ZnO, +1.2% biaxial strain in the (10-10) plane
functional: hybrid DFT (HSE06)
calculated band gap: 2.40 eV
experiment: unstrained ZnO (hexagonal, P63mc): band gap 3.35 eV